DFT results

At the PBE level, SrAl2PbO6 [P4/mmm] shows a ΔH_f of -2.20 eV per atom.
At the SCAN level, MgLaLuO4 [I4mm] shows a ΔH_f of -3.44 eV per atom.
At the LDA level, Sr2ZrRuO6 [P4/mmm] (remark: doubtful) shows a ΔH_f of -3.01 eV per atom.
At the r²SCAN level, WTaS3Se [P3m1] (remark: doubtful: it includes the strain energy of another functional's geometry) shows a ΔH_f of -0.95 eV per atom.
At the MACE-MPA-0 (machine-learned potential) level, SiSn [P63mc] shows a ΔH_f of 0.14 eV per atom.
According to SCAN, CuCr2Se4 [Fd-3m] (remark: doubtful: it includes the strain energy of another functional's geometry) has a ΔH_f of -0.67 eV per atom.
At the BLYP level, IrCuAl5 [Cm] (remark: doubtful: it includes the strain energy of another functional's geometry) shows a ΔH_f of -0.35 eV per atom.
According to SCAN, CoNi3Si2 [Pmc21] (remark: doubtful: it includes the strain energy of another functional's geometry) has a ΔH_f of -0.53 eV per atom.
At the PBEsol level, Au3Zn [R-3m] (remark: doubtful: it includes the strain energy of another functional's geometry) shows a ΔH_f of -0.09 eV per atom.
According to r²SCAN, Cs4HgNi3F12 [R-3m] has a ΔH_f of -2.52 eV per atom.
At the PBE level, Ni3Cu7Sn3 [P63] shows a ΔH_f of -0.06 eV per atom.
According to PBE, ordered Sn0.25Ge0.75 [C2/m] has a ΔH_f of 0.04 eV per atom.
According to MACE-MPA-0 (machine-learned potential), CaCd2ZnO4 [P3m1] has a ΔH_f of -1.67 eV per atom.
At the r²SCAN level, NbW2MoSi8 [P2/m] shows a ΔH_f of -0.37 eV per atom.
According to PBEsol, InGaAl2O6 [R32] (R32 order with 100% unlike pairs) has a ΔH_f of -2.40 eV per atom.
According to LDA, Cs2BaPbI6 [P4/mmm] (remark: doubtful: it includes the strain energy of another functional's geometry) has a ΔH_f of -1.55 eV per atom.
At the PBEsol level, Os4HgPb [P-6m2] shows a ΔH_f of 1.28 eV per atom.
At the PET-MAD-S 1.6 (machine-learned potential) level, Rb2Li2AsBr [R3m] shows a ΔH_f of -0.84 eV per atom.
At the LAK level, WSiC2 [P3m1] (remark: doubtful: it includes the strain energy of another functional's geometry) shows a ΔH_f of 0.24 eV per atom.
According to PBE+D3(BJ), Hf2ZrSe3Te3 [P3m1] has a ΔH_f of -1.08 eV per atom.
At the PBEsol level, MoSi2-type Hf2Cu shows a ΔH_f of -0.16 eV per atom.
At the r²SCAN level, La2FeAlO6 [P4/mmm] (remark: doubtful: it includes the strain energy of another functional's geometry) shows a ΔH_f of -3.19 eV per atom.
According to PBE+D3, MgAlCH [P4/mmm] has a ΔH_f of 0.06 eV per atom.
At the AM05 level, Ba2TiZrO6 [P4/mmm] (remark: doubtful: it includes the strain energy of another functional's geometry) shows a ΔH_f of -3.31 eV per atom.